Calculated properties

ordered Ge₀.₉Si₀.₁ in I4̄m2, +2.4% [001]/[100] shear strain by DFT-PBEsol → ⟨dNN⟩ 2.429 Å, shortest bond length from Ge to its first coordination sphere 2.403 Å, maximum first-shell bond length around germanium 2.466 Å
Pb2HfNbO6 in P4/mmm by LAK → mean density of states in a window of roughly ±0.2 eV centred on EF 0.359 states/eV per atom
Al₂TaTi in P2/m by r2SCAN+rVV10 → mean density of states in a window of roughly ±0.2 eV centred on EF 0.814 states/eV per atom, mean magnitude of the group velocity on the Fermi surface 3.015 10⁵ m/s
AlGa₂InSe₆ in R3 by DFT-PBEsol (remark: doubtful) → mean density of states in a window of roughly ±0.2 eV centred on EF 0.021 states/eV per atom
bismuth chloride in Pm3̄m by DFT-PBEsol → calculated direct band gap 1.052 eV
HfMo₄NbTa₂ in P4/mmm by DFT-PBEsol → lowest Γ-point phonon frequency excluding acoustic modes (imaginary reported as negative) 101.0 1/cm
cubic diamond (carbon) by DFT (r2SCAN) → directional harmonic mean hole mass ⟨1/mh*⟩⁻¹ 0.321 m_0; vs experimental value: hole mass = 1.1 m_e (diamond, single crystal, effective mass from Hall data, natural p-type, Hall measurements)
rock salt lithium chloride in Fm3̄m by PBE+D3 (remark: doubtful: it includes the strain energy of another functional's geometry) → ΔEf -2.0 eV per atom; vs experimental value: formation enthalpy = -408.8 kJ/mol (cubic, 298 K)